MgLa2GeO6 (R-3); HSE; volume 11.7 A^3/atom